First-principles data

## triclinic K₂PbCuF₈ in P-1, triclinic
r²SCAN results
electron density-of-states effective mass: 1.3 m_0
effective DOS Nc (T = 300 K): 3.6e+19 per cm³
energy distance to the next-lowest conduction band with the same spin orientation: 0.81 eV
energy of the opposite-spin conduction band minimum above the CBM: 0.43 eV
effective hole mass: 38 m_0
hole DOS mass mdh: 13 m_0